monoclinic cobalt monogermanide in C2/m, interstitial Ne (Ne(i)) by r²SCAN → Δμ_tot of the cell upon incorporation of a single Ne atom 3.67 μB